Simulation summary

amorphous indium gallium zinc oxide with an atomic ratio of In:Ga:Zn = 1:3:6, In atom (with a share of the trapped electrons; neighbours O at 2.13, 2.14, 2.17 and 2.52 Å; nearest metal Ga at 2.73 Å; 2.66 Å from the defect) at interstitial H (charge -1; as a hydroxyl; nearest metals Ga at 2.4 Å, Zn at 2.6 Å, In at 2.7 Å, In at 2.7 Å and Zn at 3.0 Å); HSE06 ΔSCF on r2SCAN geometries (remark: not checked against measurements; a learned potential made the glass; metals trap two of the electrons, and in HSE06 such forms are almost never as stable as charge +1; without the cell's charged background, about 0.2 eV higher per unit of positive charge); In 3d binding energy relative to the average for indium in the defect-free film: -0.35 eV
bare Cu(111) surface, H2O adsorbed on a full inhibitor layer of 3-hexyne (bound by hexyne → C6H9* + ½ H2; 2.7 per nm²), 1.48 nm² periodic slab model; r2SCAN+rVV10; adsorption-induced change in cell dipole moment, positive with the positive end outward: -0.17 e Å; adsorption-induced work function change: 0.21 eV; zero-point vibrational energy correction to E$_{ads}$: 0.04 eV; adsorption entropy ΔS$_{ads}$ at 250 °C and 1 bar, harmonic approximation: -115 J/(mol K)
the gas-phase ion-pair formation e⁻ + FNO2 → FNO⁺ (as loosely held pieces) + O⁻ + e⁻; r2SCAN-D4//ωB97X-D3(BJ) (remark: not checked against measurements); thermodynamic energy threshold E$_{thr}$ at 0 K: 14.02 eV
SiH$_3$(NiPr$_2$) over Ru(0001) partly covered by a (2×2) O adlayer of one-quarter monolayer in hcp threefold hollows, adsorbed as the whole molecule, 0.99 per square nanometre; vdW-DF2 (remark: at best metastable, as a reacted form is lower in r2SCAN+rVV10); length of the shortest adsorbate-to-surface H-Ru bond: 1.87 Å
α-cristobalite SiO$_2$(101) with 4.9 single Si-OH groups per nm², etch step (*O)3SiF + HF(g) + HF(g) → (*O)2SiF2 + *OH + HF(g) (HF breaking the Si-O back bond, with a second HF as the proton's relay), in-plane supercell area: 1.63 nm2; r2SCAN+rVV10; bond distance of the new Si–F bond in the final state: 1.58 Å; bond distance of the new O–H bond in the final state: 0.96 Å
gas-phase reaction CH2CCHC(CH2)OH → CH2CCHCCH + H2O; optB88-vdW//PBE0-D3(BJ) (remark: not checked against measurements); ΔH_298K of reaction: 138.6 kJ mol⁻¹
Rh (space group Fm-3m), free-standing 0.27 nm thick (110) film, 2 atomic layers; PBEsol on rescaled r2SCAN geometries; Fermi-level DOS per atom: 1.27 states/(eV atom)
Pca2_1 Hf$_{0.5}$Zr$_{0.5}$O$_2$ (100) slab in vacuum (6 cation layers), P ∥ c, alternating Hf/Zr planes, 4 H$_2$O(ads)/26 Å² on each face; r2SCAN+rVV10 (remark: not checked against measurements; some molecules are loosely bound and turn easily; sensitive to the arrangement of H); E$_{vac}$ at the face with positive polarisation charge referenced to E$_{vac}$ at the face with negative polarisation charge: -0.27 eV; ΔIP vs. bare film (bulk VBM reference, mean of both surfaces): -2.21 eV
ZrO$_2$ (polar orthorhombic Pca2₁) doped with Cr on 18.8% of the cation sublattice and charge-balanced by vacancies on 4.69% of O sites, cell and ions relaxed to zero stress, single Zr$_{26}$Cr$_6$O$_{61}$ SQS cell, single-domain state, 1 along the long axis, 3 along P measured from the fluorite phase; r2SCAN+rVV10 (remark: not checked against measurements; the polar phase is strongly distorted); piezoelectric coefficient d$_{33}$: -6.6 pm/V; piezoelectric coefficient d$_{31}$: 2.4 pm/V; piezoelectric coefficient d$_{32}$: -2.4 pm/V; piezoelectric coefficient d$_{15}$: -0.6 pm/V; piezoelectric coefficient d$_{24}$: 7.7 pm/V; substrate-clamped piezoelectric response d33,f along c: -6.52 pm/V
melt-quenched amorphous InGaZnO$_4$ (quench rate 270 K/ps), O atom (bonded to 2 In and 2 Zn; 3.64 Å from the defect) at interstitial H (charge +1; as a hydroxyl; nearest metals In at 2.6 Å, In at 2.7 Å, In at 2.8 Å, Ga at 2.8 Å and Zn at 2.9 Å); r2SCAN (remark: such values missed their lab check; a learned potential made the glass; includes a lasting rearrangement of the glass); C_Q (e²qQ/h) of ¹⁷O: 3.18 MHz; η (EFG): 0.59
hexagonal La2O3 (space group P-3m1), Ge on La's site; DD-RSH-CAM (remark: r2SCAN misplaces the host's 4f levels; the host's gap may be too wide; this method missed its lab check); transition level ε(-/+) measured from the VBM: 4.23 eV; transition level ε(-/+) measured down from the CBM: 2.05 eV
gaseous TeCl(NH2)⁻, doublet, anion of: amidochlorotellurium; ωB97X-D3(BJ); Hirshfeld charge q(Te): -0.14 e; Hirshfeld charge q(Cl): -0.63 e; Hirshfeld group charge q(NH2) of the amido ligand: -0.23 e; unpaired spin population on tellurium from Hirshfeld analysis: 0.75; unpaired spin population on chlorine from Hirshfeld analysis: 0.08; Hirshfeld-integrated spin density on the amide (NH2) ligand: 0.17